PtPdSi [I-4m2], neutral Pd vacancy, 24-atom cell by GGA-PBEsol -> electronic density of states near the Fermi level (within about 0.4 eV) 0.393 states/eV per atom
PtSTe [P3̄m1, trigonal], neutral S-on-Pt antisite (next to 6 S), simulation box of 24 atoms by PBE+D3(BJ) -> electronic density of states near the Fermi level (within about 0.4 eV) 0.365 states/eV per atom
ScSn₂ [I4₁/amd, tetragonal] by GGA-PBE -> electronic density of states near the Fermi level (within about 0.4 eV) 0.497 states/eV per atom
IrPt₂Ni₅Si₈ [Pm, monoclinic], neutral Pt-on-Ni antisite (site 2 of 5), simulation box of 32 atoms by LDA -> electronic density of states near the Fermi level (within about 0.4 eV) 0.261 states/eV per atom